Simulation summary

r²SCAN+rVV10 run on o-ZrO₂:Ge (Pca2₁, 12.5% of cations) with the dopants filling successive neighbouring cation planes stacked along [100], stress-free, Zr28Ge4O64 cell (remark: not checked against measurements) finished: calculated E_gap (counting any defect levels) = 3.95 eV
r²SCAN run on AlN (P63mc), recoiling N atom, wurtzite structure, bonded to 4 Al, 192-atom cell at 0 K, kicked along [-0.37 1 -0.63 0.32], 20° from pointing at a bonded neighbour, on a line that passes 0.7 Å from the Al atom 1.8 Å ahead, one trajectory after a recoil of 39.1 eV (remark: not checked against measurements) finished: maximum potential energy along the trajectory relative to the perfect crystal = 30.49 eV
r²SCAN+rVV10 run on anatase polymorph of TiO₂ with substitution of 1 Ti by Ca and 2 O by F in every 8 formula units, lowest arrangement found, stress-free, space group P-42m (remark: not checked against measurements) finished: average distance from Ti to its bonded neighbors = 1.920 Å, minimum bond length around Ti = 1.826 Å, CN_eff(Ti) = 5.6, maximum deviation of titanium from its ideal crystallographic position = 0.23 Å, average distance from Ca to its bonded neighbors = 2.364 Å, minimum bond length around Ca = 2.363 Å
ωB97M-V/C-PCM//B3LYP-D4 run on the aqueous cleavage of the Si-N bond of SiF3-N(SiH3)2 (a cluster model of silicon nitride) by OH⁻ with N(CH3)4⁺, 3 further explicit waters, etchant at 1 mol/L, its parts already together, associative path (remark: this method missed its lab check; the change with temperature is unreliable; ωB97M-V's Si-N barriers are far below those from measured etch rates) finished: log₁₀(k_TST/s⁻¹) per bond (80 °C, [preassociated etchant] = 1 M) = -0.3
HSE06 run on beta-Si3N4 (P63/m), Ir on Si's site, net spin 2 μB at charge -1 and 1 μB at charge -2 (remark: the spin is unsure) finished: charge-state transition level (2−/1−) referenced to the VBM = 3.96 eV, charge-state transition level (2−/1−) under the CBM = 1.81 eV
r²SCAN run on m-HfO₂, substitutional magnesium on the hafnium site finished: Q_Bader(Mg), q = 0 = 1.78 e, Q_Bader(Mg), q = -2 = 1.78 e
r²SCAN run on a-Ga₂O₃, Ga atom (bonded to 5 O at 1.88 to 2.05 Å) (the higher in coupling of 2 such), defect-free, quenched sample 3 (remark: such values missed their lab check; a learned potential made the glass) finished: C_Q (e²qQ/h) of ⁷¹Ga = 8.5 MHz, electric-field-gradient (EFG) asymmetry η = 0.63
rev-vdW-DF2 run on reaction Al(CH3CH(CH2)CH3)(CH3CH(CH3)O)* → Al(CH3CH(CH3)O)* + CH3CH(CH2)CH3* on Al-terminated Al3Ti(110) finished: aluminum-carbon distance in the activated complex (bond being broken) = 2.96 Å, imaginary frequency of the transition state (magnitude, rigid slab) = 39 1/cm, net charge on the adsorbate at the saddle point (Bader partitioning) = -1.17 e, zero-point vibrational energy correction to the forward reaction barrier = -0.05 eV
r²SCAN-D4//rev-vdW-DF2 run on solid Al(C11H20N2)(Me)3 (C11H20N2 has SMILES CC(C)(C)n1[c-][n+](C(C)(C)C)cc1), molecular crystal, space group P21/c, 4 formula units per primitive cell (remark: the same calculation in rev-vdW-DF2 missed its lab check on differences between like compounds) finished: sublimation energy excluding zero-point and thermal contributions = 111.6 kJ mol⁻¹, estimated sublimation enthalpy ΔH_sub at 298 K (static ΔE_sub − 2RT) = 106.7 kJ mol⁻¹, D4 term of the sublimation energy excluding zero-point and thermal effects = 66.8 kJ mol⁻¹
transition-state theory with Eckart tunneling on PBE0-D3(BJ)//ωB97X-D3(BJ) run on gas-phase reaction SiCl(CH3)3 + Si(CH3)(OSiH3)3 → Si(CH3)4 + SiCl(OSiH3)3, second reactant: a molecular model of a methyl; surface modeled: a low-k organosilicate (remark: not checked against measurements; another of the model's groups binds in the highest saddle, which may lie too low) finished: log10 of the high-pressure-limit rate constant (cm³ molecule⁻¹ s⁻¹) at 100 °C = -46.4, log10 of the high-pressure-limit rate constant (cm³ molecule⁻¹ s⁻¹) at 200 °C = -40.0, log10 of the high-pressure-limit rate constant (cm³ molecule⁻¹ s⁻¹) at 300 °C = -35.8, log10 of the high-pressure-limit rate constant (cm³ molecule⁻¹ s⁻¹) at 400 °C = -32.8
r²SCAN+rVV10 run on 180° polarization domain wall on (101̄0) in wurtzite-structure InN, the zigzag inversion boundary IDB*, at +4% biaxial strain across the polar axis (remark: one structure has almost no gap) finished: avg. In bond length, mid-domain = 2.195 Å, mean bond distance around In atoms at the domain wall = 2.196 Å, average bond distance around In in the transition state of domain-wall migration = 2.225 Å
HSE06 run on Si vacancy (V_Si) near the interface of a coherent Si₀.₇₅Ge₀.₂₅ film on Si(001), 7.5 Å into the Si from interface 1, at a site bonded to 4 Si (remark: one site in one model; this method missed its lab check) finished: spacing of the (q/q−1) and (q+1/q) charge transition levels, U_eff = ε(q/q−1) − ε(q+1/q), at q = +1 = 0.07 eV, spacing of the (q/q−1) and (q+1/q) charge transition levels, U_eff = ε(q/q−1) − ε(q+1/q), at q = 0 = 0.58 eV, spacing of the (q/q−1) and (q+1/q) charge transition levels, U_eff = ε(q/q−1) − ε(q+1/q), at q = -1 = 0.14 eV
LC-ωPBE-D3(BJ)/SMD//B3LYP-D4 run on HF + SiH₂(OSiH₃)₂ → SiH₂F(OSiH₃) + SiH₃(OH) (in water), undissociated molecules at 1 mol/L in pure water, no explicit solvent (remark: checked against only a few measurements; the continuum hydrates HF too weakly) finished: change in Gibbs energy on reaction at 25 °C = -23.3 kJ mol⁻¹
HSE06 on r²SCAN geometries run on Ga atom dissolved interstitially in amorphous SiO₂, charge +2, Fermi level at mid-gap, mean over cells' lowest sites (remark: not checked against measurements; a learned potential made the glass) finished: solution energy relative to an isolated Ga atom = 0.90 eV
optB88-vdW//rev-vdW-DF2 run on elementary step SiH₂F₂* → SiHF₂* + H* on the Ru/Si-terminated (110) surface of RuSi in the CsCl structure type (remark: the same calculation in rev-vdW-DF2 missed its lab check; it probably has a faster way to split) finished: forward activation barrier from the adsorbed reactant = 0.36 eV, saddle-point energy with respect to the gaseous reactant = -1.06 eV
PBEsol ΔSCF on r²SCAN+rVV10 geometries run on hydroxylated α-cristobalite SiO₂(101) (single silanols, 4.9 OH/nm²), O atom (in Cl3HOTa; bonded to H and Ta; accepting an H bond from O) of the adsorbed product of the step O-TaCl4* + H2O → O-TaCl3(OH)* + HCl (earlier: TaCl5 binds at O-H and loses Cl as HCl), coverage 0.61 per nm² (remark: its lab check passed, but had no case like this; the product may have lower forms) finished: oxygen 1s ionisation energy referred to the adsorbate-free surface's vacuum level after calibration against a single measured line = 538.24 eV, ΔBE(O 1s) vs. the substrate peak = 0.30 eV
PBE0-D3(BJ)//ωB97X-D3(BJ) run on reaction Si(SiH₃)F₂(g) → Si(SiH₃)F(g) + F(g) (remark: not checked against measurements) finished: bond cleavage energy at 0 K = 5.41 eV
transition-state theory on optB88-vdW//r²SCAN+rVV10 run on bare tungsten(110), MoCl5 adsorbed on a full inhibitor layer of butanethiol (bound by BuSH → C4H9* + S* + ½ H2; 2.7 per nm²), less one molecule per cell,, 1.48 nm² cell (remark: not checked against measurements; with estimated vibrations) finished: molecular desorption activation energy from the local Arrhenius slope at 400 °C = 5.06 eV, log10 k_des (k_des in s⁻¹) for desorption of the intact molecule at 250 °C = -30.1, log10 k_des (k_des in s⁻¹) for desorption of the intact molecule at 400 °C = -19.2, log10 k_des (k_des in s⁻¹) for desorption of the intact molecule at 550 °C = -12.3
r²SCAN run on low-density non-crystalline InGaZnO₄ (mass density 5.24 g/cm³), O atom (bonded to 2 Ga and 1 Zn; 3.46 Å from the defect) at an O vacancy holding one H (charge +1; as H on metal; the missing O was bonded to 1 In and 2 Zn; nearest metals Zn at 1.8 Å, In at 2.2 Å, Zn at 2.9 Å, Ga at 3.1 Å and Ga at 3.2 Å) (remark: not checked against measurements; a learned potential made the glass; without the cell's charged background, about 0.2 eV higher per unit of positive charge; with the core hole its sign may differ) finished: ΔE_B(O 1s, initial state) with respect to the pristine-film O average = 0.51 eV, initial-state contribution to the O 1s binding energy shift, referenced to the same atom with no defect present = 0.55 eV
optB88-vdW//rev-vdW-DF2 run on the reaction Al(EtCp)(CH3)2* → Al(EtCp)(CH3)* + CH3* on Al-terminated RuAl(100) (remark: this method puts whole depositions too far uphill) finished: Δ_rE for separately adsorbed species = 0.15 eV
ωB97M-V/SMD//B3LYP-D4 run on In-N bond breaking by H₃PO₄(aq) in InN modeled as an In(OH)₂(H₂O)-NHIn(OH)₂(H₂O) cluster, 3 further explicit waters, etchant at 1 mol/L, a path on which the metal first binds the new group (remark: this method missed its lab check; includes the metal's uptake of water; the metal may hold too few waters; forms with a further bridge, which can be much lower, were left out) finished: reactant complex (RC) electronic energy relative to infinitely separated reactants = -161.6 kJ mol⁻¹, electronic energy of the first transition state (In-O bond formation) relative to the separated reactants = -138.3 kJ mol⁻¹, electronic energy ΔE of intermediate 1 (bond unbroken, new ligand other than H₂O on the metal centre) with respect to the free reactants = -184.5 kJ mol⁻¹, electronic energy at the second saddle point (forming In···O bond) with the separated reactants taken as zero = -150.5 kJ mol⁻¹, IM2 electronic energy vs. isolated reactants (non-water ligand added to metal, target bond unbroken) = -168.1 kJ mol⁻¹, E_elec of the In–N cleavage/H-transfer transition state TS3 relative to the sum of the isolated reactant energies = -93.7 kJ mol⁻¹
r²SCAN run on amorphous mixed oxide of indium, gallium and zinc in the atomic proportions 2:1:1, O atom (bonded to 1 In, 1 Ga and 1 Zn; 2.74 Å from the defect) (the lower in shift of 2 such) at an O vacancy (charge +2; the missing O was bonded to 1 In and 2 Ga; nearest metals In at 2.0 Å, Ga at 2.6 Å, Ga at 2.7 Å, Zn at 3.1 Å and Zn at 3.3 Å) (remark: not checked against measurements; a learned potential made the glass; without the cell's charged background, about 0.2 eV higher per unit of positive charge; with the core hole its sign may differ) finished: ΔE_B(O 1s, initial state) with respect to the pristine-film O average = 0.05 eV, initial-state contribution to the O 1s binding energy shift, referenced to the same atom with no defect present = 0.39 eV
PBEsol ΔSCF on r²SCAN+rVV10 geometries run on Mo(110) with half a monolayer of O adsorbed at three-fold hollows in a (2×1) pattern, surface Mo atom (bonded to 2 O and 10 Mo, and to O of the adsorbate; 1.1 Å below the adsorbate-free surface's top heavy atom) beside intact adsorbed CO2, coverage 0.89 per nm² finished: Mo 3d5/2 core-electron binding energy (CEBE) from E_F on a scale anchored to one measured line = 228.40 eV, ΔBE(Mo 3d5/2) vs. the substrate peak = 0.50 eV
r²SCAN+rVV10 run on otherwise H-terminated Si(111), band of the antisymmetric Si-H stretch of SiH3 bonded to Si (2 modes per cell) at the reacting site after the step SiH4(g) → SiH3* + H* (at two neighbouring top atoms (bare Si and bare Si)), 1.2 nm² cell (remark: the product may have lower forms) finished: average length of the stretching bonds = 1.485 Å, Cartesian force constant of the bonded pair projected onto the bond axis = 16.6 eV/Å²
PBEsol run on clean (111) surface of copper, band of the in-plane vibration of H bonded to three Cu (2 modes per cell) at the reacting site after the step EtSH → SEt* + H* (EtSH dissociates at a bond to H), 0.9 nm² cell (remark: not checked against measurements; the product may have lower forms) finished: I_IR per cell (E ⊥ surface) = 0.2 km/mol
PBEsol at r²SCAN's lattice run on m-ZrO₂, complex formed by substitutional nitrogen on the oxygen site and substitutional nitrogen on the oxygen site, charge +4, at a 3-fold site of O, C1 symmetry, local vibrational mode: the only one, mainly a stretch of N-N (remark: its lab check passed, but had no case like this) finished: harmonic wavenumber = 2173 1/cm
HSE06 ΔSCF on r²SCAN geometries run on 4H-SiC (#186), complex formed by substitutional fluorine on the carbon site and substitutional boron on the carbon site, 4H polytype, charge +2, on the C site with 4 Si at 1.89 Å and the C site with 4 Si at 1.88 to 1.90 Å, atom: F with 3 Si at 1.82 to 2.30 Å, part of the defect (remark: such values missed their lab check, which had only other elements) finished: F 1s core-level binding energy shift relative to substitutional F on the C site in charge state +1 = 0.47 eV
rev-vdW-DF2 with HSE06 band edges run on rutile TiO₂ (#136), substitutional cerium on the titanium site, with the pure elements as reservoirs (remark: not checked against measurements) finished: formation energy for E_F in the middle of the band gap = 0.62 eV, thermodynamically stable charge state at E_F = E_VBM + E_g/2 = 0.00 e
PBE0-D3(BJ)//ωB97X-D3(BJ) run on the gas-phase ligand exchange Rh(acac)(cod) + Zn(C2H5)2 → Rh(C2H5)(cod) + Zn(C2H5)(acac), acac: acetylacetonate, cod: 1,5-cyclooctadiene (remark: not checked against measurements; the saddle lies below the separated products; part of the path wasn't followed, so the barrier may be higher) finished: H(TS) − ΣH(isolated reactants) at 298 K for the singlet path = 14.6 kJ mol⁻¹
ωB97M-V//ωB97X-D3(BJ) run on gas-phase fragmentation of MoCl₄⁺ to Cl⁺ and neutral MoCl₃ (remark: not checked against measurements) finished: dissociation energy at 0 K = 7.31 eV
HSE06-D3(BJ)//r²SCAN+rVV10 run on amorphous Al₂O₃ film surface with an areal OH density of 7.2/nm², reaction [C3H7O]* + MoO2Cl2 → Cl* + [C3H7O]MoO2Cl at a full inhibitor layer of isopropanol (bound by iPrOH + OH* → C3H7O* + H2O; 3.6 per nm²), less one molecule per cell,, 1.11 nm² cell (remark: not checked against measurements; an unconfirmed saddle; one patch of a glass that a learned potential made; the slab has a lower form) finished: saddle-point energy relative to the isolated reactants = -0.42 eV, activation barrier relative to the adsorbed state = 0.91 eV
r²SCAN+rVV10 run on anatase polymorph of TiO₂ with substitution of 1 Ti by Ta and 1 O by N in every 8 formula units, lowest arrangement found, stress-free, space group Cm, the ideal anatase cell's axes a ≤ b (remark: not checked against measurements) finished: length of lattice vector a = 3.779 Å, cell parameter along the b axis = 3.815 Å, lattice parameter c = 9.612 Å, volume per f.u. = 34.64 Å^3